Computed values

When magnesium sulfide (MgS) in R3m is calculated with r2SCAN, the energy relative to the P42/mnm structure is -26.21 meV/atom.